Computed values

Crystal	Space group	Case	Theory	Result
ScTi2N2	R-3m	(01-15) surface	DFT-r2SCAN	surface energy per unit area 1.6 J m-2
Fe3Pd8	I4/mmm	-	DFT-r2SCAN	net spin moment 1.1 μB/atom